Crystal  Space group  Functional  me* [mₑ]
C₃₀H₃₆Cl₄Mn₂N₆  P-1, no. 2  r²SCAN+rVV10  15.00
BaHfGeO₅  C2/c, no. 15  r2SCAN meta-GGA  0.48
Sr6MnO8  Fm-3m  r²SCAN+U  1.50
Ca₃Mg₂V₃O₁₂  I4₁/acd, no. 142  r²SCAN+U  21.00